Calculated properties

We ran r²SCAN on YTa2Fe3 in P4/mmm, No. 123 and found that its computed band-gap energy is 0.00 eV.
When FeIr2 in C2/m is calculated with r²SCAN, the volume is 13.6 Å³ per atom.